* bare In0.5Ga0.5As(110), surface Ga atom (bonded to 3 As, and to O of the adsorbate; 0.6 Å below the adsorbate-free surface's top heavy atom) beside intact adsorbed HCOOH, coverage 0.69 per nm²: r²SCAN ΔSCF on r²SCAN+rVV10 geometries (remark: its lab check passed, but had no case like this; the alloy is an ordered stand-in) Ga 2p3/2 binding energy shift relative to the substrate peak 0.16 eV, initial-state Ga 2p3/2 chemical shift referenced to the substrate signal -0.18 eV, final-state contribution to the Ga 2p3/2 core-level shift relative to the substrate peak 0.34 eV
* amorphous 2:1:1 indium-gallium-zinc oxide, Zn atom (bonded to 4 O at 1.91 to 2.04 Å), defect-free, quenched sample 8: r²SCAN with semicore states (remark: such values missed their lab check; a learned potential made the glass) ⁶⁷Zn NMR quadrupolar coupling parameter C_Q 14.1 MHz
* c-silicon, pair made of a substitutional N atom and a substitutional Se atom, charge 0, spin 1/2, about C3v symmetry, nucleus: Si with 4 Si at 2.36 Å, 4.45 Å from the atom with the most spin, mean of 3 alike: DD-PBE0 on HSE06 geometries (remark: the cell is far too small for this state; sensitive to the k-mesh) local spin population from Voronoi analysis 0.003 electrons
* low-cristobalite SiO₂(101) (single-silanol coverage: 4.9 nm⁻²), band of the bend of CH bonded to two C (mixed with the C-C stretch of CH bonded to two C; O-C stretch of CH3 bonded to O; the 3rd highest in wavenumber of 8 such; one mode per cell) at the reacting site after the step O-H* + SiPh(OMe)3 → O-SiPh(OMe)2* + MeOH, 1.6 nm² cell: rev-vdW-DF2 (remark: such values missed their lab check in r2SCAN+rVV10; the product may have lower forms) band position (harmonic approximation) 1067 cm-1
* beta-gallium(III) oxide (C2/m, No. 12), pair made of In at the Ga position and Ti at the Ga position, charge +1, on the Ga site with 6 O at 1.94 to 2.07 Å: r2SCAN (remark: such values missed their lab check) ΔEB(O 1s) w.r.t. perfect bulk (initial-state approx., 1 atom, 3.3 Å from defect center) 0.97 eV, initial-state O 1s BE shift vs. pristine bulk (one atom at 3.4 Å from the defect center, lower-valued of 2 distinct environments there) 0.23 eV, initial-state chemical shift of the oxygen 1s binding energy, referenced to the perfect lattice, for the atom with the higher value of 2 distinct kinds lying 3.4 Å from the centre of the defect 0.44 eV, ΔEB(O 1s) w.r.t. perfect bulk (initial-state approx., 1 atom, 3.5 Å from defect center) 0.27 eV, ΔEB(O 1s) w.r.t. perfect bulk (initial-state approx., 1 atom, 3.7 Å from defect center) 0.50 eV
* In-Ga-O in the amorphous phase (In:Ga at. ratio 1:1), Ga atom (bonded to 5 O; to 4 O without the defect; 3.14 Å from the defect) at interstitial H (charge -1; as a hydroxyl; nearest metals In at 2.4 Å, Ga at 2.6 Å, In at 2.8 Å, Ga at 3.1 Å and Ga at 3.3 Å): HSE06 on r²SCAN geometries (remark: such values missed their lab check; a learned potential made the glass; metals trap two of the electrons, and in HSE06 such forms are almost never as stable as charge +1) quadrupole interaction constant C_Q of the ⁷¹Ga nucleus 21.1 MHz
* In-Zn-O in the amorphous phase (In:Zn at. ratio 1:1), O atom (bonded to 3 In and 1 Zn; 2.55 Å from the defect) at an O vacancy (charge 0; the missing O was bonded to 1 In and 2 Zn; nearest metals Zn at 1.7 Å, In at 1.8 Å, Zn at 2.3 Å, Zn at 3.4 Å and Zn at 3.5 Å): HSE06 on r²SCAN geometries (remark: such values missed their lab check; a learned potential made the glass; the structure isn't a minimum in HSE06) electric quadrupole coupling constant C_Q of the O-17 nucleus -3.66 MHz
* C on O's site with added F near the interface of amorphous SiO2 on amorphous InGaZnO4 (model 2), 6.6 Å into the amorphous InGaZnO4 from interface 1: HSE06 (remark: one site in one model) net spin moment of the cell at charge +5 0.00 μB